Simulation summary

r2SCAN+rVV10 predicts that CH3COOH adsorbed on clean InAs(110) (undissociated, 0.64 molecules/nm²) has a minimum O-In distance between adsorbate O and surface In of 2.28 Å, a largest change in carbon-oxygen bond length on adsorption of -0.041 Å, a largest change in oxygen-hydrogen bond length on adsorption of 0.024 Å and a largest Δr(C–C) upon adsorption of -0.010 Å.